Ta3Mo5 [Pmmm], +3% (010) biaxial strain, out-of-plane dimension fixed by EAM (force field) => energy relative to the unstrained cell 45.51 meV/atom, mean in-plane stress, positive in tension 13.76 GPa
BaHgAsF [P4/nmm] by GGA-PBEsol => bulk modulus 50 GPa
Mg6CdFeO8 [P4/mmm], (001) in-plane biaxial strain of +1% by GGA-PBE => largest spin moment on one atom 3.552 μB, energy relative to the unstrained cell 0.936 meV/atom, mean in-plane stress, positive in tension 2.011 GPa
SrAg4PbO4 [C2], -3% biaxial strain in the (010) plane by GGA-PBE => longest distance from Ag to its first shell of neighbours 2.094 Å, strain normal to the (010) plane 5.062 %
LiScS2 [R-3m] by GGA-PBE => elastic constant C33 88.34 GPa, elastic constant C44 26.41 GPa, Poisson's ratio (Hill average) 0.226, longitudinal speed of sound in a polycrystal 6.255 km/s, transverse speed of sound in a polycrystal 3.723 km/s, elastic Debye temperature 468.2 K
InGa4AlN6 [P3m1] by MACE-MPA-0 (machine-learned potential) => bulk modulus 155 GPa
Pt2IrNiSi4 [Pm] by DFT-LDA => density of states within about 0.2 eV of the Fermi level 0.254 states/eV per atom
HfZr2S6 [I4/mmm] by MACE-MPA-0 (machine-learned potential) => lowest optical phonon at the zone centre (negative if imaginary) 36.71 cm⁻¹
orthorhombic Ag2SO4 [Fddd] by DFT-LDA => hole mass (harmonic mean over directions) 1.248 m_e
Ti3SiO8 [C2/m] by SevenNet-0 (machine-learned potential) => energy of formation -2.92 eV per atom
HfSnSe4 [Cmmm] by GGA-PBE => density 6.167 g/cm³, mean distance to the nearest neighbour 2.668 Å, lattice constant a 9.004 Å, lattice constant b 9.208 Å, lattice constant c 3.982 Å, mean distance from the Se site to its 3 nearest neighbours 2.704 Å
LiBi [P4/mmm] by r²SCAN => bulk modulus 38 GPa
TiAgAl2 [Fm-3m] by PET-OMat-S (machine-learned potential) (remark: without LO-TO splitting) => top optical phonon 284 cm⁻¹
Cd3HgS2Se2 [Pmm2], (100) in-plane biaxial strain of -1.5% by B3LYP => computed smallest direct gap 1.576 eV
Li2ScTiRh4 [R-3m] by PET-OMat-S (machine-learned potential) => shear modulus (Hill average) 52.26 GPa, Young's modulus (Hill average) 138.6 GPa, elastic constant C11 202.4 GPa, elastic constant C12 97.94 GPa, elastic constant C13 96.26 GPa, elastic constant C33 205.7 GPa
SnSiC2 [P-4m2] by PBE+D3 => volume 13.0 Å³ per atom
AuCuGa2O4 [P-6m2], at 3 GPa by PET-OMat-S (machine-learned potential) => volume 11.7 Å³ per atom
Ge2BiSbSe5 [R3m] by PBE0 (remark: doubtful: the step to a band edge, which was taken from another method's bands, may not hold here) => computed band gap 0.61 eV
MoRu2Al [Fm-3m] by PET-OMat-S (machine-learned potential) => lowest optical phonon at the zone centre (negative if imaginary) 172.3 cm⁻¹
SnSiO4 [R-3m], pressure: 4 GPa by SevenNet-0 (machine-learned potential) => volume 22.0 Å³ per atom
Mg6CdZnSe8 [C2/m] by GGA-PBE => mean distance from the Cd site to its 6 nearest neighbours 2.820 Å
LuWAs3 [R-3c] by PET-MAD-S 1.6 (machine-learned potential) => lowest optical phonon at the zone centre (negative if imaginary) -60.96 cm⁻¹
KSbSe2 [P2/c] by GGA-PBE => lattice constant a 6.683 Å, lattice constant b 6.630 Å, lattice constant c 13.54 Å, density 3.823 g/cm³, mean distance to the nearest neighbour 2.774 Å, β of the conventional cell 112.5 °
AuCu3-type ThSn3 [Pm-3m], (001) in-plane biaxial strain of -2% by r²SCAN => lowest optical phonon at the zone centre (negative if imaginary) 67.32 cm⁻¹
LaIrP [I41md], (110) in-plane biaxial strain of -1.5% by r²SCAN (remark: without LO-TO splitting) => top optical phonon 348 cm⁻¹
LuN [Fm-3m] by WC => density of states within about 0.2 eV of the Fermi level 0.043 states/eV per atom
Al3V3N8 [R-3m], -4.5% biaxial strain in the (0001) plane by GGA-PBE (remark: doubtful: the gap is so narrow that the bands may be crossed or inverted) => computed band gap 0.07 eV
SrTaTe3 [P63/mmc] by PET-OMat-S (machine-learned potential) => energy of formation -0.68 eV per atom
NaLaZr2O6 [I-42m] by RPBE => hole mass (harmonic mean over directions) 1.281 m_e
LaBiAl2O6 [I-42m] by revTPSS => volume 10.8 Å³ per atom
MgLa2O4 [I4/mmm], (001) in-plane biaxial strain of +0.8% by HSE06@PBE => computed smallest direct gap 4.434 eV
ScInO3 [R3c], (10-10) in-plane biaxial strain of +1% by GGA-PBE => computed smallest direct gap 2.863 eV